First-principles data

crystal; symmetry; system; functional; remark; result
wurtzite ZnS; P63mc; (10-10) facet, 13.1 Å film; PBEsol; -; surface energy 0.48 J m⁻²
orthorhombic PtNiGeSi; Pmc21; (010) facet, 11.8 Å film; PBE; doubtful: it includes the strain energy of another functional's geometry; surface energy 1.72 J m⁻²
rhombohedral NaSbSeTe; R3m; (11-20) facet, 4.2 Å film; PBE+D3(BJ); -; calculated minimum direct band gap 1.794 eV
antifluorite Rb2Se; Fm-3m; (110) facet, 23.0 Å film; r2SCAN; -; E_vac − E_CBM 1.51 eV
rhombohedral CoAlO3; R-3; (0001) facet, 8.6 Å film; TPSS; doubtful: it includes the strain energy of another functional's geometry; surface energy 1.55 J m⁻²
cubic CsAlO2; Fd-3m; neutral O monovacancy, 32-atom cell; LDA; -; "avg. 1NN radial relaxation around the defect (+ outward, − inward) -0.168 Å; maximum atomic displacement in the host lattice 0.168 Å"
monoclinic AsPTe3; C2/m; two-dimensional crystal, 1 layer; r2SCAN+D3(BJ); -; calculated bandgap energy 0.54 eV
monoclinic ScTaS6; Pm; neutral Sc monovacancy, 32-atom cell; LDA; doubtful; "M_tot per cell 0.172 Bohr magnetons; largest local spin magnetic moment μ_spin 0.050 Bohr magnetons"